Calculated properties

We ran PBEsol ΔSCF on r²SCAN+rVV10 geometries on a surface Ge atom (bonded to 3 Ge, and to N of the adsorbate; level with the adsorbate-free surface's top heavy atom) beside the adsorbed product of the step Ge-H* + SiMe3(NMe2) → Ge-NMe2* + SiHMe3 on Ge(100)-(2×1):H with H–Ge–Ge–H dimers (coverage 0.78 per nm²) (remark: a 3p hole stands in for the 3d one; the product may have lower forms) and found that its core-level Ge 3d5/2 binding energy (from the vacuum level of the adsorbate-free surface, calibrated to one measured line) is 33.94 eV and its core-level Ge 3d5/2 binding-energy shift (relative to the substrate's own line) is 0.24 eV. We ran HSE06 ΔSCF on r²SCAN+rVV10 geometries on a surface Ge atom (bonded to H and 2 Ge, and to Si of the adsorbate; 0.1 Å above the adsorbate-free surface's top heavy atom) beside reacted SiF2 (inserted into a surface Ge-Si bond) on Si0.5Ge0.5(100)-(2×1), with one H on each dimer atom (coverage 0.82 per nm²) (remark: its lab check passed, but had no case like this; one random arrangement of the alloy; a 3p hole stands in for the 3d one; other products may be lower) and found that its core-level Ge 3d5/2 binding energy (from the vacuum level of the adsorbate-free surface, calibrated to one measured line) is 33.94 eV and its core-level Ge 3d5/2 binding-energy shift (relative to the substrate's own line) is 0.25 eV.